trigonal SrGeTeO6 (P312, trigonal), constrained to the SrSnTeO6 lattice | DFT-HSE06 | theoretical band gap 4.01 eV
orthorhombic W3Nb (Immm, orthorhombic) | DFT-PBEsol | theoretical band gap 0.00 eV
HfRuFeGe (F-43m) | DFT-HSE06 | theoretical band gap 1.27 eV
SbAs3N4O4 (P1) | DFT-PBEsol | theoretical band gap 1.97 eV
tetragonal Al7CdCa2 (P4mm, tetragonal) | DFT-HSE06 | theoretical band gap 0.00 eV
CrB-type nickel monoboride, under +6.75% shear between [100] and [010] | HSEsol | theoretical band gap 0.00 eV [experiment: unstrained NiB (Cmcm): band gap 0 eV (metallic, no gap)]
hexagonal CuTaGe (P63/mmc, hexagonal), constrained to the ZrCuGe lattice | WC | theoretical band gap 0.00 eV
tetragonal Zn3AuPd2 (P4/mmm, tetragonal), +0.5% (001) biaxial strain | DFT-HSE06 | theoretical band gap 0.00 eV
hexagonal AlIn2N3 (P63mc, hexagonal) | HSEsol | theoretical band gap 1.47 eV
hexagonal InTi2 (P63/mmc, hexagonal) | HISS | theoretical band gap 0.00 eV
orthorhombic Ti2WHfC4 (Pmmm, orthorhombic) | optPBE-vdW | theoretical band gap 0.00 eV
tetragonal rutile tin dioxide, -3% (110) biaxial strain | mBEEF | theoretical band gap 2.29 eV [experiment: SnO2 (P42/mnm): band gap 3.6 eV (n-type)]